First-principles data

* ScSnSbS₅ (P2₁/m): PET-MAD, harmonic, on a structure that the potential relaxed and DFT didn't frequency of the softest zone-centre optic mode with a machine-learning interatomic potential (negative when imaginary) 35 cm^-1, MLIP highest zone-center phonon frequency without the non-analytical correction 345 cm^-1, lowest vibrational wavenumber among modes that double the unit cell (machine-learned force field, negative when imaginary) 12 cm^-1, frequency of the most unstable phonon mode with a machine-learned interatomic potential (negative, or 0 if all modes are stable) 0 cm^-1, maximum phonon frequency (machine-learning potential) 345 cm^-1, ⟨ωph⟩ (ML potential) 192 cm^-1
* InGeTe (R3̄m): r²SCAN+rVV10 compression modulus 29 GPa
* TaAsTe (Immm): r2SCAN meta-GGA compression modulus 104 GPa
* MnZrSe3 (I41/amd): r²SCAN+rVV10 mass density 5.12 g cm⁻³, energy relative to the most stable decomposition products 51 meV per atom, E_coh 4.77 eV atom⁻¹